a free-standing (001) slab of polar orthorhombic (Pca21) Hf0.5Zr0.5O2 with 6 cation layers (polar axis c, Hf and Zr in alternate planes, 1×2 cell, with 2 × (OH⁻ added on the positive face and H⁺ added on the negative face), doped with 1 Ge for Hf per 53 Å² cell, dopants in the outermost cation layer at the polarization's positive face) was studied in r2SCAN+rVV10 (remark: this method missed its lab check), where its segregation energy from the film's middle (negative if favorable) equals -1.209 eV per Ge.
a vacuum-separated ZrO2 (-111) slab containing 6 cation layers and constructed from the monoclinic structure (space group P21/c) (bare, doped with 1 Ge for Zr per 44 Å² cell, dopants in the outermost cation layer) was studied in LDA on r2SCAN+rVV10 geometries (remark: the same calculation in r2SCAN+rVV10 missed its lab check), where its segregation energy from the film's middle (negative if favorable) equals -0.504 eV per Ge.